DFT results

DFT-PBEsol gives PbSiGe2 (space group P3m1) (-0.8% uniaxial strain along [1-100]) a ΔE vs. the undeformed cell of 0.494 meV/atom and an applied uniaxial stress (σ > 0 for tension) of -0.668 GPa. MACE-MPA-0 (machine-learned potential) predicts that a nanosheet of VPBr (+2% biaxial strain in its plane) has a ΔE vs. the undeformed cell of 5.213 meV/atom and a mean in-plane 2D stress (positive = tensile) of 1.229 N/m. RPBE predicts that SnSiGe2 (space group P-4m2) (+2% biaxial strain in the (001) plane) has a ΔE vs. the undeformed cell of 6.336 meV/atom and a mean in-plane stress σ∥ (positive = tensile) of 1.855 GPa. DFT-PBE gives hexagonal Na3Sb (space group P63/mmc) (+0.8% biaxial strain in the (0001) plane) a ΔE vs. the undeformed cell of 0.699 meV/atom and a mean in-plane stress σ∥ (positive = tensile) of 0.462 GPa.